{"compound": "CaCuF6", "space_group": "C2/m", "method": "HSE06", "maximum absolute local magnetic moment on Cu (atomic-sphere integration) [μ_B]": 0.57, "maximum absolute local magnetic moment on F (atomic-sphere integration) [μ_B]": 0.12}
{"compound": "Sr3ScIn4", "space_group": "P4/mmm", "method": "r²SCAN", "nearest-neighbour Sc–In distance [Å]": 3.13, "nearest-neighbour Sr–In distance [Å]": 3.48}
{"compound": "BaAl2Si2O8", "space_group": "P-3", "method": "r2SCAN + spin-orbit coupling", "spin splitting of the valence band [meV]": 0.00, "k-linear spin-splitting coefficient of the valence band [eV Å]": 0.00, "conduction-band spin splitting Δc [meV]": 0.00, "conduction-band spin-splitting constant α [eV Å]": 0.00}
{"compound": "Sr2AuP", "space_group": "Fm-3m", "method": "r2SCAN shifted to the HSE06 gap + spin-orbit coupling", "direct optical absorption coefficient α at λ = 589 nm [per μm]": 48, "η_max of an ideal 0.5 μm thick solar cell (direct transitions only) [%]": 25.9}